Ce2NbWN6 in P2_1/c by DFT-r2SCAN → reflectance at 450 nm 38 %, reflectance at 550 nm 43 %, reflectance at 633 nm 44 %, reflectance at 650 nm 44 %
Ba2La2CoW2O12 in R-3m by r²SCAN+U → conduction-band effective mass 2.10 mₑ
MgSbO2Cl in P2_1/m by r²SCAN+rVV10 → m_e*[010] 0.55 mₑ, electron mass 21° off the a-axis 0.94 mₑ, effective mass m_n* for electrons 11° away from [101] 1.7 mₑ
Zr3Ti3NiAs2 in P-62m by DFT-r2SCAN → V_zz(Zr) -5.34 ×10²¹ V/m², EFG asymmetry parameter η at the Zr site 0.51, size of the Zr NMR quadrupolar coupling C_Q 22.7 MHz, highest NQR transition frequency for Zr 6.52 MHz, V_zz(Ti) 1.68 ×10²¹ V/m², EFG asymmetry parameter η at the Ti site 0.79